Simulation summary

1. surface reaction cyclo[CH(SiCl3)CHCHCHCH]* → cyclo[CH(SiCl2)CHCHCHCH]* + Cl* over the Si-terminated (210) facet of HfSi (axes b < c < a): RPBE//rev-vdW-DF2 apparent activation barrier, referenced to the gas-phase reactant 1.03 eV